Simulation summary

- monoclinic ordered GeTe0.75Se0.25 (#13), (010) facet, Te-terminated, with Se beneath, from the bulk band edges: HSE06 electron affinity χ 3.99 eV
- monoclinic Ba2Bi2O5 (#14), (10-1) facet, BaO-terminated, with Bi beneath, from the bulk band edges: r2SCAN electron affinity χ 1.76 eV
- monoclinic Y4N2Te3 (#14), (001) facet, Te-terminated, with 2 Te beneath, from the bulk band edges: r²SCAN+rVV10 electron affinity χ 3.49 eV
- tetragonal RbNdTa2O7 (#123), (100) facet, Ta2O5-terminated, with RbNdO2 beneath, from the bulk band edges: r2SCAN (remark: 4f levels left out) electron affinity χ 3.42 eV
- monoclinic Ca2ZnAsN (#11), (100) facet, CaN-terminated, with Ca beneath, from the bulk band edges: r2SCAN electron affinity χ 1.36 eV
- beta-Cu2P2O7, (110) facet, O-terminated, with O and Cu beneath, from the bulk band edges: HSE06 electron affinity χ 3.77 eV
- Y4Si2O7S3 (I41/amd), (001) surface, ending in half a plane of S over 4 O, from the bulk band edges: r2SCAN electron affinity χ 3.28 eV
- K2Nb3O5Cl7 (C2/c), (100) surface, ending in K over 3 Cl, from the bulk band edges: r2SCAN electron affinity χ 4.45 eV
- tetragonal MgMnGa4Se8 (#81), (102) facet, Se-terminated, with MnGa2Se3 beneath, from the bulk band edges: r²SCAN+rVV10 electron affinity χ 4.08 eV
- orthorhombic Mg2Al4Si5O18 (#66), (111) facet, terminated by half a plane of O, with O and Mg beneath, from the bulk band edges: HSE06 electron affinity χ 2.10 eV
- orthorhombic SrAl2S4 (#66), (023) facet, AlS-terminated, with S beneath, from the bulk band edges: HSE06 electron affinity χ 1.95 eV
- tetragonal CsAuI3 perovskite (I4/mmm), (001) surface, ending in half a plane of Cs over I, from the bulk band edges: r²SCAN+rVV10 electron affinity χ 4.27 eV
- C5H10N7NaO2 (P-1), (011) surface, ending in 2 H over HO, from the bulk band edges: HSE06 electron affinity χ 0.89 eV
- monoclinic FeIn3Ti2O10 (#4), (100) facet, O-terminated, with O and 2 O beneath, from the bulk band edges: HSE06 electron affinity χ 3.81 eV
- double perovskite La2MgTiO6, (010) facet, terminated by 2 O, with La beneath, from the bulk band edges: r2SCAN electron affinity χ 2.78 eV
- SrO2 (C2/c), (111) surface, ending in O over Sr, O and O, from the bulk band edges: HSE06 electron affinity χ -0.26 eV